{"formula": "rutile SnO₂", "case": "Ca_Sn defect, charge -1, spin 1/2, about Cs symmetry, nucleus: Sn with 6 O at 1.99 to 2.12 Å, 2.12 Å from the atom with the most spin", "xc": "HSE06", "remark": "the isotropic part lacks core polarization", "isotropic ¹¹⁹Sn hyperfine coupling a [MHz]": 138, "axial ¹¹⁹Sn hyperfine coupling b (A∥ = a + 2b) [MHz]": 5.02}